DFT-r2SCAN run on Ca4P2O (space group I4/mmm) finished: ε_s = 25.1
r²SCAN+U and HSE06 run on Fe2Sr2O5 (space group Ima2) finished: ε_s = 18.4
DFT-r2SCAN run on WCaSr2N4 (space group Pmn21) finished: ε_s = 10.1
PBEsol+U run on nickel(II) orthosilicate (space group Fd-3m) finished: ε_s = 8.8 [experimental value: Ni2SiO4 (olivine, Pnma): static permittivity = 7.04 (ceramic, microwave frequency, 95.7% dense, Hakki-Coleman resonator)]